Pd8Pt (#139), neutral B interstitial defect, 27 atoms/cell
functional: TASK
density of states within about 0.4 eV of the Fermi level: 1.452 states/eV per atom

L12 Fe3Pt, Cr at the Pt position, substitution level 1/8
functional: PBEsol
remark: doubtful
density of states within about 0.4 eV of the Fermi level: 1.254 states/eV per atom
spin polarisation near the Fermi level: -22.49 %
net spin moment of the cell: 58.97 μB
largest spin moment on one atom: 2.570 μB